{"compound": "GaN (gallium(III) nitride)", "system": "Co_Ga, charge -1, spin 3/2, about C3v symmetry, nucleus: Ga with 4 N at 1.91 to 1.97 Å, 3.17 Å from the atom with the most spin, mean of 3 alike", "method": "DD-PBE0 on HSE06 geometries", "remark": "the isotropic part lacks core polarization", "gallium-69 contact hyperfine constant [MHz]": 3.70, "⁶⁹Ga anisotropic hyperfine parameter b (A∥ = a + 2b) [MHz]": 0.63}
{"compound": "β-gallia", "system": "nearest-neighbor Vac_Ga–N_O pair, charge +3, spin 1/2, on the Ga site with 4 O at a mean 1.84 Å and the O site with 3 Ga at a mean 1.91 Å, about Cs symmetry, nucleus: Ga with 4 O at 1.83 to 1.86 Å, 5.49 Å from the atom with the most spin", "method": "HSE06", "remark": "the isotropic part lacks core polarization", "gallium-69 contact hyperfine constant [MHz]": 8.22, "⁶⁹Ga anisotropic hyperfine parameter b (A∥ = a + 2b) [MHz]": 0.47}
{"compound": "InGaZnO4 (IGZO)", "space_group": "P2/m", "system": "nearest-neighbor Zn_Ga–Sn_In pair, Ga and Zn ordered in rows, charge +1, spin 1/2, on the In site with 6 O at a mean 2.19 Å, about Cs symmetry, nucleus: Ga with 5 O at 1.89 to 2.00 Å, 1.94 Å from the atom with the most spin", "method": "r2SCAN on HSE06 geometries", "remark": "the isotropic part lacks core polarization; in a test radical the isotropic part was over 25% off the all-electron value", "gallium-69 contact hyperfine constant [MHz]": -62.0, "⁶⁹Ga anisotropic hyperfine parameter b (A∥ = a + 2b) [MHz]": 0.77}